Computed values

| Compound | Symmetry | System | Theory | Remark | RPBE activation energy for CO2 dissociation from the gas phase [eV] | RPBE transition-state energy for CO2 dissociation [eV] | RPBE dissociative adsorption energy of CO2 (adjacent fragments) [eV] |
|---|---|---|---|---|---|---|---|
| Pt2SeS | P-4m2 | (112) surface | RPBE | on (112), C next to Pt, O to Se | 2.099 | 2.10 | 1.69 |